Formula; System; Functional; Remark; Result
hydroxylated α-Al2O3(0001) (15.3 bridging OH/nm²); "N atom (in C4H12NSi; bonded to H, C and Si; accepting an H bond from O) of the adsorbed product of the step O-H* + SiH2(NHtBu)2 → O-SiH2(NHtBu)* + tBuNH2, 0.73 nm⁻² coverage"; r2SCAN ΔSCF on r2SCAN+rVV10 geometries; "its lab check passed, but had no case like this; the product may have lower forms"; N 1s XPS binding energy referred to the vacuum level of the surface before adsorption and calibrated to a single measured peak 402.68 eV
AlN(10-10), with one NH2 on each top Al and one H on each top N; "surface N atom (bonded to 2 H and Al, and to Al of the adsorbate; donating an H bond to N; level with the adsorbate-free surface's top heavy atom) beside the adsorbed product of the step N-H* + N-AlMe2* → (N)2AlMe* + CH4 (earlier: AlMe3 monomer binds at N-H and loses Me as CH4), coverage 1.08 per nm²"; PBEsol ΔSCF on r2SCAN+rVV10 geometries; "its lab check passed, but had no case like this; the product may have lower forms"; "N 1s XPS binding energy referred to the vacuum level of the surface before adsorption and calibrated to a single measured peak 402.85 eV; EB(N 1s) − EB(substrate N 1s) 1.91 eV"